With WC, we obtain for WAs2 (P6222) a DOS within ~0.2 eV of EF of 0.511 states/eV per atom.

Calculations on cubic InN with rev-vdW-DF2 yield a B0 of 126 GPa. In experiments on InN (wurtzite, P63mc), the bulk modulus is 144 GPa (X-ray diffraction).

With GGA-PBE, we obtain for CrMoN2 (P-3m1) (remark: doubtful; without LO-TO splitting) a highest phonon wavenumber at q = 0 (without LO–TO splitting) of 619 cm-1.

With optB88-vdW, we obtain for SnMoS4 (P-6m2) (remark: doubtful: the gap is so narrow that the bands may be crossed or inverted) a calculated smallest valence-to-conduction band gap at the same k-point of 1.076 eV.

Calculations on BiOBr (Pnma) (ε_biax = +0.75% in the (001) plane) with GGA-PBEsol (remark: without LO-TO splitting) yield a highest phonon wavenumber at q = 0 (without LO–TO splitting) of 476 cm-1.

With LDA, we obtain for Pb2ZrTiO6 (Pmm2) (remark: doubtful) an electron band mass of 0.86 m_0.

Calculations on Nb4CN3 (R-3m) (+4.5% shear strain between [0001] and [1-100]) with PET-OMAD-S (machine-learned potential) yield a strain energy of 12.19 meV/atom and a σ_shear of 7.833 GPa.

Calculations on KNa4LiSb2 (R-3m) with SevenNet-0+D3(BJ) (machine-learned potential) yield a G_Hill of 8.59 GPa, a modulus of elasticity (Hill average) of 22.58 GPa, a stiffness matrix element C11 of 37.29 GPa, a stiffness matrix element C12 of 18.25 GPa, a stiffness matrix element C13 of 11.91 GPa and a stiffness matrix element C33 of 28.22 GPa.